Simulation summary

1. rhombohedral FeSc7Br12 [No. 148]: r2SCAN+rVV10 largest spin moment within a sphere 0.40 μB
2. monoclinic Cu2O(SeO4) [No. 12]: r2SCAN+U largest spin moment within a sphere 0.70 μB, best other order less best altermagnet -3.8 meV per magnetic atom
3. monoclinic FrFeI3 [No. 15]: r2SCAN+U+rVV10 largest spin moment within a sphere 3.64 μB, best other order less best altermagnet -2.6 meV per magnetic atom
4. orthorhombic FePt5Ga2 [No. 65]: r²SCAN largest spin moment within a sphere 3.35 μB
5. monoclinic Sr2Co2Ge2N [No. 12]: r²SCAN largest spin moment within a sphere 1.19 μB
6. tetragonal V2CuGa [No. 123]: r²SCAN largest spin moment within a sphere 1.42 μB, best other order less best altermagnet -45 meV per magnetic atom
7. monoclinic MgZnMn4S8 [No. 12]: r²SCAN largest spin moment within a sphere 4.25 μB
8. tetragonal Sc6ZrSn [No. 123]: r²SCAN largest spin moment within a sphere 0.38 μB
9. VSe2F5 [P-1]: r2SCAN+U+rVV10 largest spin moment within a sphere 0.75 μB
10. orthorhombic CoInZrSe3 [No. 63]: r²SCAN largest spin moment within a sphere 1.81 μB
11. hexagonal Y8Cu [No. 189]: r²SCAN largest spin moment within a sphere 0.36 μB, mean spin splitting in the top 1 eV of filled states 0.005 eV, mean spin splitting in the bottom 1 eV of empty states 0.008 eV, largest spin polarisation of a current 0.0 %, best other order less best altermagnet 46 meV per magnetic atom
12. monoclinic Ba2Cu2PuSe5 [No. 12]: r2SCAN+rVV10 largest spin moment within a sphere 4.40 μB